DFT results

Co-Pd-Ni compound Co<sub>3</sub>Pd<sub>5</sub>Ni<sub>2</sub> (P3m1), Rh substitutional on Co (site 2 of 3), 16.7% Rh
functional: HSE12
density of states N(E) averaged over approximately E<sub>F</sub> ± 0.4 eV: 0.380 states/eV per atom
spin polarization near E<sub>F</sub>: -41.08 %
cell spin magnetic moment: 17.45 Bohr magnetons
maximum spin magnetic moment on a single atom: 2.352 Bohr magnetons

Au-Ag-In compound AuAgIn<sub>4</sub> (P4/mmm), neutral Au-on-In antisite, 24-atom cell
functional: DFT-HSE06
density of states N(E) averaged over approximately E<sub>F</sub> ± 0.4 eV: 0.321 states/eV per atom

scandium rhodium platinum boride (ScRh<sub>2</sub>PtB) (P4/mmm)
functional: DFT-HSE06
density of states N(E) averaged over approximately E<sub>F</sub> ± 0.4 eV: 0.068 states/eV per atom

Ti9ZnIn2 (P4/mmm), neutral Zn-on-Ti antisite (site 2 of 4), 24-atom cell
functional: SOGGA
density of states N(E) averaged over approximately E<sub>F</sub> ± 0.4 eV: 1.283 states/eV per atom

Hf2SnS5Te (P3m1)
functional: HISS
density of states N(E) averaged over approximately E<sub>F</sub> ± 0.4 eV: 0.082 states/eV per atom

Sc2Sn3Bi (I41/amd), Zn substituting for Sn (next to 2 Bi, 6 Sc and 4 Sn), 1 in 12
functional: DFT-HSE06
density of states N(E) averaged over approximately E<sub>F</sub> ± 0.4 eV: 0.373 states/eV per atom

SrRuIrSi2 (I-4m2), Mo substituting for Ru, 1 in 5
functional: OFR2
density of states N(E) averaged over approximately E<sub>F</sub> ± 0.4 eV: 0.432 states/eV per atom

Ti-Pt compound TiPt<sub>8</sub> (I4/mmm)
functional: r2SCAN+SOC
density of states N(E) averaged over approximately E<sub>F</sub> ± 0.4 eV: 0.816 states/eV per atom

Nb8Mn (I4/mmm), neutral N interstitial, 27-atom cell
functional: vdW-DF3-opt2
remark: doubtful
density of states N(E) averaged over approximately E<sub>F</sub> ± 0.4 eV: 0.951 states/eV per atom

Nb-Cr-Fe compound Nb<sub>2</sub>CrFe<sub>3</sub> (R-3m)
functional: DFT-HSE06
density of states N(E) averaged over approximately E<sub>F</sub> ± 0.4 eV: 0.876 states/eV per atom

Ir-Rh compound Ir<sub>2</sub>Rh (Immm), Fe substitutional on Rh, 1 in 9
functional: DFT-r2SCAN
density of states N(E) averaged over approximately E<sub>F</sub> ± 0.4 eV: 0.964 states/eV per atom
spin polarization near E<sub>F</sub>: 5.66 %
maximum spin magnetic moment on a single atom: 3.166 Bohr magnetons

Al1 As1 Ga3 N3 (Cm)
functional: DFT-PBEsol
density of states N(E) averaged over approximately E<sub>F</sub> ± 0.4 eV: 0.068 states/eV per atom

Nb-Pd-Al compound NbPd<sub>2</sub>Al (P4/mmm), Hg substitutional on Al, 1 in 8
functional: r2SCAN+SOC
remark: doubtful: the average over energy may be far from the value at the Fermi level itself, and can even change the other way
density of states N(E) averaged over approximately E<sub>F</sub> ± 0.4 eV: 0.585 states/eV per atom

magnesium ruthenium cobalt carbide (MgRuCo<sub>2</sub>C) (P4/mmm), neutral Mg-site vacancy, 30-atom cell
functional: DFT-PBEsol
density of states N(E) averaged over approximately E<sub>F</sub> ± 0.4 eV: 1.003 states/eV per atom
spin polarization near E<sub>F</sub>: -46.08 %
cell spin magnetic moment: 12.95 Bohr magnetons
maximum spin magnetic moment on a single atom: 1.004 Bohr magnetons

YMo2Si2C (P4/mmm)
functional: DFT-r2SCAN
density of states N(E) averaged over approximately E<sub>F</sub> ± 0.4 eV: 0.494 states/eV per atom

Mg-Ag-Ga compound Mg<sub>2</sub>AgGa<sub>8</sub> (P4/mmm), neutral Ga-site vacancy (site 2 of 3), 33-atom cell
functional: DFT-r2SCAN
density of states N(E) averaged over approximately E<sub>F</sub> ± 0.4 eV: 0.345 states/eV per atom

Ag3Zn4Al4 (P-1)
functional: DFT-r2SCAN
density of states N(E) averaged over approximately E<sub>F</sub> ± 0.4 eV: 0.286 states/eV per atom

Cu1 Ga1 O6 Si1 Sn1 (R3)
functional: DFT-PBEsol
density of states N(E) averaged over approximately E<sub>F</sub> ± 0.4 eV: 0.451 states/eV per atom
ΔH<sub>mix</sub> relative to CuGaSn<sub>2</sub>O<sub>6</sub> (R3) and CuGaSi<sub>2</sub>O<sub>6</sub> (R3): -1.773 meV atom⁻¹

vanadium ruthenium germanide (V<sub>5</sub>RuGe<sub>2</sub>) (P-4m2), Cu substitutional on Ru, 1 in 4
functional: r2SCAN+rVV10
density of states N(E) averaged over approximately E<sub>F</sub> ± 0.4 eV: 0.645 states/eV per atom

TiV2Co9 (P4/mmm)
functional: DFT (LDA)
density of states N(E) averaged over approximately E<sub>F</sub> ± 0.4 eV: 1.159 states/eV per atom

lutetium iridium oxide (Lu<sub>2</sub>Ir<sub>2</sub>O<sub>7</sub>) (Fd-3m), neutral Lu-on-Ir antisite, 44-atom cell
functional: r2SCAN+rVV10
density of states N(E) averaged over approximately E<sub>F</sub> ± 0.4 eV: 0.414 states/eV per atom

ruthenium zinc gallium germanide (Ru<sub>4</sub>Zn<sub>2</sub>GaGe) (P4/mmm), Si substitutional on Ge, 1 in 4
functional: DFT-HSE06
density of states N(E) averaged over approximately E<sub>F</sub> ± 0.4 eV: 0.829 states/eV per atom

Ta-Nb compound Ta<sub>3</sub>Nb<sub>2</sub> (I4/mmm), Mo substitutional on Ta (next to 4 Nb and 4 Ta), 1 in 15
functional: r2SCAN+D3(BJ)-ATM
density of states N(E) averaged over approximately E<sub>F</sub> ± 0.4 eV: 1.259 states/eV per atom

copper gallium tin oxide (CuGaSn<sub>2</sub>O<sub>6</sub>) (R3)
functional: DFT-HSE06
density of states N(E) averaged over approximately E<sub>F</sub> ± 0.4 eV: 0.190 states/eV per atom

Nb-Mo-Pt-Cu compound NbMo<sub>4</sub>Pt<sub>2</sub>Cu (P-4m2), neutral Nb-site vacancy, 32-atom cell
functional: DFT-r2SCAN
density of states N(E) averaged over approximately E<sub>F</sub> ± 0.4 eV: 0.841 states/eV per atom

C1 V2 (P-3m1), Bi substitutional on vanadium, 1 in 18
functional: DFT-r2SCAN
density of states N(E) averaged over approximately E<sub>F</sub> ± 0.4 eV: 0.514 states/eV per atom

titanium gallium oxide (Ti<sub>3</sub>GaO) (Cmcm)
functional: DFT (LDA)
density of states N(E) averaged over approximately E<sub>F</sub> ± 0.4 eV: 0.686 states/eV per atom

scandium indium carbide (Sc<sub>3</sub>InC) (R-3m)
functional: DFT-HSE06
remark: doubtful: the average over energy may be far from the value at the Fermi level itself, and can even change the other way
density of states N(E) averaged over approximately E<sub>F</sub> ± 0.4 eV: 0.117 states/eV per atom

Mg-Ir-Zn compound Mg<sub>3</sub>IrZn<sub>8</sub> (P3m1), Mn substitutional on Mg (next to 4 Mg and 12 Zn), 1 in 9
functional: DFT-PBEsol
density of states N(E) averaged over approximately E<sub>F</sub> ± 0.4 eV: 0.260 states/eV per atom
spin polarization near E<sub>F</sub>: -21.83 %
cell spin magnetic moment: 2.09 Bohr magnetons
maximum spin magnetic moment on a single atom: 3.244 Bohr magnetons

Y-Ir-In compound Y<sub>5</sub>Ir<sub>2</sub>In<sub>4</sub> (Pbam), neutral In-on-Ir antisite, 44-atom cell
functional: r2SCAN+SOC
density of states N(E) averaged over approximately E<sub>F</sub> ± 0.4 eV: 0.510 states/eV per atom

Sr-Mg-Ag compound SrMg<sub>3</sub>Ag<sub>2</sub> (P6/mmm)
functional: HSE12
density of states N(E) averaged over approximately E<sub>F</sub> ± 0.4 eV: 0.417 states/eV per atom

Hf-Ag-Zn compound HfAgZn (P-62m), neutral Ag-site vacancy (next to 2 Ag, 6 Hf and 3 Zn), 27-atom cell
functional: DFT-PBEsol
density of states N(E) averaged over approximately E<sub>F</sub> ± 0.4 eV: 0.622 states/eV per atom